Computed values

| Formula | Space group | Theory | Result |
|---|---|---|---|
| tetragonal RbMgBrCl$_{2}$ | #123 | r2SCAN+rVV10 | effective mass of conduction electrons within the a–b plane 0.39 m_e; conduction-band effective mass along c 0.32 m_e |
| rhombohedral BaPbIn$_{2}$Br$_{6}$ | #146 | r2SCAN+rVV10 | effective mass of conduction electrons within the a–b plane 1.8 m_e; conduction-band effective mass along c 0.50 m_e |
| monoclinic Sr$_{2}$TeBrCl | #12 | r2SCAN+rVV10 | m$_{e}$* along b 0.36 m_e; electron mass 6° off the a-axis 1.2 m_e; electron effective mass in a direction tilted 6 degrees from the perpendicular to the ab plane 1.5 m_e |
| Ac2TiVO6 | P21/c | r2SCAN+U | effective mass of electrons along the ab-plane normal 1.1 m_e; electron m* (∥ a) 2.1 m_e; m$_{e}$* along b 2.1 m_e |
| monoclinic C$_{8}$H$_{8}$N$_{6}$NiS$_{2}$ | #14 | r2SCAN+rVV10 | m$_{e}$* along b 5.2 m_e |
| triclinic Rb$_{2}$GeOSe$_{2}$ | #2 | r2SCAN+rVV10 | effective mass of electrons (23° from the normal to the a–c plane) 0.26 m_e; electron effective mass in a direction tilted 21 degrees from the perpendicular to the ab plane 0.53 m_e; electron m* (∥ a) 0.58 m_e |
| Rb2W2O3(O2)4·3H2O | P-1 | DFT-r2SCAN | m$_{e}$* at 7° from [11$\bar{1}$] 21 m_e |
| tetragonal AcVO$_{4}$ | #141 | DFT-r2SCAN | effective mass of conduction electrons within the a–b plane 1.4 m_e; conduction-band effective mass along c 1.2 m_e |
| CaTi2O4-type FeCr$_{2}$O$_{4}$ | - | r2SCAN+U | electron m* (∥ a) 0.91 m_e; conduction-band effective mass along c 2.7 m_e; m$_{e}$* along b 3.8 m_e |
| NaTlFe2Br8 | C2/m | r2SCAN+U+rVV10 | electron m* (∥ a) 41 m_e; m$_{e}$* along b 43 m_e |
| triclinic La$_{2}$Tc$_{2}$O$_{9}$ | #2 | DFT-r2SCAN | electron mass 14° off the a-axis 5.9 m_e; m$_{e}$* at 9° from [011] 8.2 m_e; m$_{e}$* at 15° from [01$\bar{1}$] 17 m_e |
| CaGa2Se4 | Cccm | r2SCAN+rVV10 | electron m* (∥ a) 0.32 m_e; conduction-band effective mass along c 0.38 m_e; m$_{e}$* along b 0.46 m_e |
| trigonal AcUZrS$_{6}$ | #163 | r2SCAN+rVV10 | effective mass of conduction electrons within the a–b plane 4.8 m_e |
| monoclinic C$_{6}$H$_{2}$O$_{2}$Br$_{4}$ | #14 | r2SCAN+rVV10 | electron mass 5° off the a-axis 0.59 m_e; m$_{e}$* along b 1.3 m_e; electron effective mass in a direction tilted 5 degrees from the perpendicular to the ab plane 1.7 m_e |
| Cs3KAg2Sb2 | Pm | r2SCAN+rVV10 | m$_{e}$* along b 0.30 m_e; electron mass 6° off the a-axis 0.56 m_e; electron effective mass in a direction tilted 6 degrees from the perpendicular to the ab plane 1.2 m_e |
| Rb2NaCo(CN)6 | P21/c | DFT-r2SCAN | electron mass 9° off the a-axis 22 m_e; m$_{e}$* along b 29 m_e |